PBEsol predicts that Co2P (Pnma) (+2.4% biaxial strain in the (100) plane) has a unit cell dimension a of 5.224 Å, a b of 3.552 Å, a c of 6.689 Å, a mass density of 7.966 g/cm3, an average distance from each atom to its closest neighbor of 2.191 Å and a shortest Co nearest-neighbour distance of 2.159 Å. As measured, Co2P (oP12, Pnma) has a = 5.67 Å (on the paper's own axes). As measured, unstrained Co2P (Pnma) has a density of 7.55 g/cm³ (X-ray).

PBE predicts that NaLaPb2O6 (I-42m) (remark: doubtful: it includes the strain energy of another functional's geometry) has a ΔEf of -1.53 eV per atom.

PBE gives MnAuSi (Cm) a maximum spin magnetic moment on a single atom of 3.430 μB.

PBEsol predicts that MgZnO2 (P3m1) (+3% biaxial strain in the (0001) plane) has a computed E_gap of 1.58 eV. In the lab, Mg0.5Zn0.5O (alloy) shows a band gap of 4.5 eV (film, metastable solid solution).